Calculated properties

| compound | case | theory | remark | log10 of the rate per empty site in s⁻¹ for gas-phase reactant at 1 Torr crossing the barrier at 150 °C | log10 of the rate per empty site in s⁻¹ for gas-phase reactant at 1 Torr crossing the barrier at 250 °C | log10 of the rate per empty site in s⁻¹ for gas-phase reactant at 1 Torr crossing the barrier at 350 °C | common logarithm of the elementary-step rate constant in s⁻¹ at 150 °C, referenced to the adsorbed state | common logarithm of the elementary-step rate constant in s⁻¹ at 250 °C, referenced to the adsorbed state | common logarithm of the elementary-step rate constant in s⁻¹ at 350 °C, referenced to the adsorbed state |
|---|---|---|---|---|---|---|---|---|---|
| bare anatase TiO2(101) | ligand transfer O* + SOCl2 → O-SOCl* + Cl*, which hands Cl to a top Ti atom (originally bonded to 5 O), 1.55 nm² cell | transition-state theory on r2SCAN+rVV10 | not checked against measurements | 4.2 | 3.5 | 3.1 | 7.2 | 8.2 | 8.8 |